{"compound": "RbSr2Y2Ge2O8(AsO4)", "space_group": "I41/acd", "method": "HSE06", "calculated minimum direct band gap [eV]": 4.92, "calculated band gap in the presence of spin-orbit coupling [eV]": 4.91, "crystal density [g cm⁻³]": 4.85, "ΔE vs. competing phases [meV per atom]": 40}
{"compound": "V2NaO4F", "space_group": "Pmmn", "method": "HSE06", "V/N [Å³/atom]": 13.0}
{"compound": "In2Ca8O11", "space_group": "C2/m", "method": "r²SCAN", "crystal density [g cm⁻³]": 4.28, "ΔE vs. competing phases [meV per atom]": 26, "E_coh [eV/atom]": 5.39}
{"compound": "mercury(II) molybdate", "space_group": "C2/c", "method": "r²SCAN", "modulus of rigidity [GPa]": 34, "E [GPa]": 88}
{"compound": "Zr2Si3Te", "space_group": "Cmcm", "method": "r²SCAN", "ΔH_f [eV/atom]": -0.78}
{"compound": "Cs3In4B4N4", "space_group": "P-6m2", "method": "r2SCAN+rVV10", "mean specific surface energy of the Wulff polyhedron [J m⁻²]": 0.26, "relative area of the most exposed facet family in the Wulff construction [%]": 78, "flatness of the minimum-surface-energy crystal shape": 8.07, "elongation of the Wulff polyhedron": 1, "sphericity of the Wulff shape": 0.50}
{"compound": "W2Se3S4", "space_group": "C2", "method": "HSE06", "calculated electronic band gap [eV]": 1.95}
{"compound": "In3Te2 (0001) surface", "space_group": "P-3m1", "method": "r2SCAN+rVV10", "surface energy σ [J m⁻²]": 0.14}
{"compound": "HfEu2N3", "space_group": "P-3m1", "method": "r²SCAN", "remark": "the magnetic order is undecided", "total magnetic moment per atom [μB/atom]": 2.17}
{"compound": "AlCu3Ho3Si2", "space_group": "P-62m", "method": "r²SCAN", "modulus of rigidity [GPa]": 54, "E [GPa]": 136}
{"compound": "HgBi2O2S2", "space_group": "P-4m2", "method": "HSE06", "calculated electronic band gap [eV]": 1.37}
{"compound": "Sc3Pb2N2", "space_group": "R-3m", "method": "r2SCAN+rVV10", "calculated electronic band gap [eV]": 0.00}
{"compound": "Bi3SeBr7", "space_group": "P3m1", "method": "r²SCAN", "modulus of rigidity [GPa]": 6, "E [GPa]": 14}
{"compound": "Hg3Ga2S6", "space_group": "P21", "method": "r²SCAN", "total magnetic moment per atom [μB/atom]": 0.00}
{"compound": "Cs8Mg32Sb3As21", "space_group": "P4mm", "method": "the study of doping limits (r2SCAN, against HSE06's band edges)", "n-type Fermi-level limit below E_C [eV]": -0.38, "Fermi-level limit for hole doping, measured upward from the top of the valence band [eV]": -0.07}
{"compound": "Tl2O", "space_group": "P-3m1", "method": "optB86b-vdW", "total magnetic moment per atom [μB/atom]": 0.00}
{"compound": "γ-WFe2O6", "method": "r2SCAN+U", "site magnetic moment (max.) [Bohr magnetons]": 3.96, "magnetisation μ_0M [T]": 0.00, "E(lowest non-FM order) − E(FM) [meV per magnetic atom]": -97}
{"compound": "RhAlO2 (01-12) surface", "space_group": "R-3m", "method": "r²SCAN", "surface energy σ [J m⁻²]": 1.44}
{"compound": "Pt3Ge2", "space_group": "Pnma", "method": "LDA", "modulus of rigidity [GPa]": 59, "E [GPa]": 163}
{"compound": "Ac6Sb5F3", "space_group": "P2/c", "method": "r2SCAN+rVV10", "ΔH_f [eV/atom]": -2.32}
{"compound": "RuTaAs", "space_group": "F-43m", "method": "HSE06", "calculated electronic band gap [eV]": 1.33}
{"compound": "InAuTi", "space_group": "F-43m", "method": "r²SCAN", "V/N [Å³/atom]": 20.7}
{"compound": "SnCu4Li", "space_group": "F-43m", "method": "r²SCAN", "bulk modulus B [GPa]": 107}
{"compound": "AlLaSrBaS5", "space_group": "Ima2", "method": "HSE06", "V/N [Å³/atom]": 24.5}
{"compound": "palmierite-type strontium orthovanadate", "method": "r²SCAN", "bulk modulus B [GPa]": 91}
{"compound": "BiHgRe2Nb2Ti2", "space_group": "Pmma", "method": "r²SCAN", "V/N [Å³/atom]": 19.4}
{"compound": "Ag3GeTe4", "space_group": "I-42m", "method": "r2SCAN+rVV10", "total magnetic moment per atom [μB/atom]": 0.00}
{"compound": "NiYSi3 (010) surface", "space_group": "Cmmm", "method": "r²SCAN", "remark": "on (010), nearest to Si", "activation barrier E_a for dissociative adsorption of H2(g) calculated with the r2SCAN functional [eV]": 0.07, "H2 dissociation TS energy (r2SCAN) [eV]": 0.07}
{"compound": "ZnHfN2", "space_group": "P3m1", "system": "interstitial He", "method": "r²SCAN", "E_bind (single He interstitial) [eV]": -1.66, "volume change on inserting one He atom [Å3]": 3.4, "net cell magnetic moment change ΔM for one added He atom [Bohr magnetons]": 0.00}
{"compound": "Nb3InO6", "space_group": "P-62m", "method": "r2SCAN+rVV10", "total magnetic moment per atom [μB/atom]": 0.00}
{"compound": "BeZnCd2Te4", "space_group": "I-4", "method": "GGA-PBEsol", "V/N [Å³/atom]": 29.0}
{"compound": "Ru2TiSb", "space_group": "I4/mmm", "system": "(114) surface", "method": "r²SCAN", "surface energy σ [J m⁻²]": 1.66}